F at the Ru(0001)/β-Si3N4(0001) coincidence interface, area per solute 1.58 nm², supercell with 25:3 surface cells, rotation angle 30°, in-plane strains in Si3N4 of 2.6% and 2.6%
functional: RPBE
remark: not checked against measurements; an idealized interface, with no sites tried inside the Si3N4
segregation energy at the most stable site, relative to a substitutional site in bulk Ru (negative = favorable segregation): -4.03 eV

Zr-doped Σ13 (31-40)[0001] symmetric tilt grain boundary in hcp Ru, one solute per 0.83 nm² of boundary area
functional: DFT (r2SCAN)
remark: this method missed its lab check
segregation energy at the most stable site, relative to a substitutional site in bulk Ru (negative = favorable segregation): -1.81 eV

Mn at the coincidence interface of Ru(0001) with TiN(001), one solute atom per 1.01 nm², matched at 16:11 surface cells, rotated by 4.3°, TiN strained by 3.1% and -0.2%
functional: RPBE
remark: not checked against measurements; an idealized interface, with no sites tried inside the TiN
segregation energy at the most stable site, relative to a substitutional site in bulk Ru (negative = favorable segregation): -0.38 eV